First-principles data

Crystal & Symmetry & Case & Functional & Remark & E_f [eV] \\
\hline
monoclinic Sc3Hf2ZrN6 & C2/m & neutral N vacancy (V_N) (site 2 of 2), 36-atom supercell, elemental reference states & PBEsol & - & 3.85 \\
tetragonal La3In4Ge & I4/mcm & neutral antisite In on the La sublattice (In_La) (10-fold site), 32-atom supercell, elemental reference states & optPBE-vdW & doubtful: it includes the strain energy of another functional's geometry & 2.54 \\
In5Al2As7 & P1 & neutral Al vacancy (site 2 of 2), 28-atom cell, from the pure elements & r²SCAN & - & 4.21 \\
trigonal Mn2ZnO6 & P-31m & neutral O vacancy (V_O), 27-atom supercell, elemental reference states & r²SCAN & doubtful & 0.20 \\